monoclinic NaCo3O6 (C2, #5) / r²SCAN+U / ΔEf -1.2 eV per atom
tetragonal Ti3B2 (P4/mbm, #127) / GGA-PBEsol / net magnetization 0.0 μB per atom
tetragonal Sc2IrO6 (P42/mnm, #136) / r2SCAN meta-GGA / maximum local moment m_max 1.10 μB / μ0M 0.00 T / E(lowest non-FM order) − E(FM) -67 meV per magnetic atom
tetragonal CaNi2Ge2 (I4/mmm, #139), (103) surface, nonmagnetic calculation / r2SCAN meta-GGA / work function 4.0 eV
δ-Ni2Si, temperature: 1200 / PET-MAD, by classical dynamics / mean linear thermal expansion coefficient from 300 to 1200 K by molecular dynamics with a universal interatomic potential 16.7 ppm/K
monoclinic VSi2O6 (C2/c, #15) / HSE06 hybrid DFT (remark: the magnetic order is undecided) / maximum local moment m_max 0.75 μB / μ0M 0.00 T / E(lowest non-FM order) − E(FM) 0.0 meV per magnetic atom
Cr (Im-3m) / r2SCAN meta-GGA / maximum local moment m_max 2.52 μB / μ0M 0.00 T / Fermi-level spin polarization magnitude 0.00 % / E(lowest non-FM order) − E(FM) -257 meV per magnetic atom [expt.: ordered moment = 0.59 μB (bcc, for Cr, antiferromagnetic, bulk)]
monoclinic CaHo2Te2Se2 (P2/m, #10) / r²SCAN+rVV10 / V/N 31 Å³ per atom